Computed values

We ran PBEsol on Zn2AuNb [Cmmm] and found that its mean density of states in a window of roughly ±0.4 eV centred on E_F is 0.408 states/eV per atom and its largest normal-mode wavenumber at the simulation cell's Brillouin-zone center is 226.8 cm^-1.
We ran r²SCAN on CsCdBi [P4/nmm] (remark: without LO-TO splitting) and found that its highest phonon wavenumber at q = 0 (without LO–TO splitting) is 120 cm^-1.
We ran PBEsol on ZrCa6O8 [Fm-3m] and found that its incompressibility is 107 GPa.
When ZnLa3Mg2 [Cmmm] is calculated with r²SCAN, the E_form is -0.19 eV per atom.
We ran WC on HgMoO4 [C2/c] (+2.4% uniaxial strain along [100]) and found that its E_strained − E_unstrained is 3.134 meV/atom and its uniaxial stress (+ tensile, − compressive) is 3.189 GPa.
When Ba3Sc2Cu2O5Te2 [I4/mmm] is calculated with r²SCAN (remark: without LO-TO splitting), the highest phonon wavenumber at q = 0 (without LO–TO splitting) is 728 cm^-1.
We ran PET-OMat-S (machine-learned potential) on SnInAu [P6_3mc] and found that its wavenumber of the lowest-lying optical phonon at the Brillouin zone centre (negative if imaginary) is 29.48 cm^-1.
When Cu3Zr3SiGe2 [P-62m] is calculated with PET-OMat-S (machine-learned potential), the volume is 16.2 A^3/atom.
When Mg2Cu3S4Te [R3m] (+3% uniaxial strain along [0001]) is calculated with r²SCAN, the wavenumber of the lowest-lying optical phonon at the Brillouin zone centre (negative if imaginary) is 21.06 cm^-1.
When BaAl2C2 [P-3m1] is calculated with r²SCAN, the E_form is -0.13 eV per atom.
We ran r²SCAN on MoVSi3Ge [Cm] (+1.5% biaxial strain parallel to (100)) and found that its mean density of states in a window of roughly ±0.2 eV centred on E_F is 0.348 states/eV per atom, its E_strained − E_unstrained is 7.567 meV/atom and its average in-plane stress (tensile positive) is 5.872 GPa.
When CF5NS2 [P-1] (at 3 GPa) is calculated with rVV10, the wavenumber of the lowest-lying optical phonon at the Brillouin zone centre (negative if imaginary) is 56.38 cm^-1.
We ran PET-OMat-S (machine-learned potential) on Sn2V5Zr [P-4m2] and found that its E_form is -0.04 eV per atom.
We ran evGW0@PBEsol on ZrHf3N4Se2 [Cm] and found that its calculated bandgap energy is 1.25 eV.
We ran PBEsol on CdPt5 [P4/mmm] and found that its volume is 15.5 A^3/atom.
When BaSiP2O8 [C2/m] is calculated with AK13, the calculated bandgap energy is 7.66 eV.
We ran GFN1-xTB (tight binding) on B3N2P [Imm2] and found that its wavenumber of the lowest-lying optical phonon at the Brillouin zone centre (negative if imaginary) is 352.2 cm^-1.
When B20 CoSi [P2_13] is calculated with GFN1-xTB (tight binding), the volume is 11.5 A^3/atom.
We ran PBEsol on Hg5SSe3Te [Imm2] and found that its E_form is -0.18 eV per atom.
We ran PBEsol on CdMg3Ba2Ge4 [C222] and found that its v_L (polycrystal) is 4.226 km/s, its S-wave velocity of the polycrystalline material is 2.505 km/s and its θ_D from the mean sound velocity is 285.9 K.
We ran rev-vdW-DF2 on BiSnSe3 [R-3] and found that its volume is 30.2 A^3/atom.
We ran rigid-ion Morse (force field) on rutile SnO2 (-1% biaxial strain parallel to (110)) and found that its E_strained − E_unstrained is 3.959 meV/atom and its average in-plane stress (tensile positive) is -5.412 GPa.
When Tl3NaBr4 [Cmmm] is calculated with r²SCAN, the volume is 34.8 A^3/atom.
When BiIn2AgI6 [R3] is calculated with AM05, the E_form is -0.63 eV per atom.